Calculated properties

1. Pb₃S₂Te [#15], Ag_Pb (site 1 of 2), 1 in 18: r²SCAN+rVV10 (remark: doubtful) substitution energy 1.23 eV